First-principles data

According to r²SCAN+rVV10, rhombohedral KSn2Sb2 in R-3m has a magnetic moment per atom of 0.00 Bohr magnetons per atom.